Calculated properties

Formula & System & Method & Remark & Reaction energy to the adsorbed products relative to the separated reactants (annealed surface) [eV] \\
\hline
non-crystalline HfO$_{2}$ with an areal fluorine density of 6.7 atoms nm⁻² & reaction MoCl5 → MoCl4* + Cl*, lateral cell area: 1.19 nm² & rev-vdW-DF2//r2SCAN+rVV10 & not checked against measurements; one patch of a glass that a learned potential made; the slab has a lower form & -1.72 \\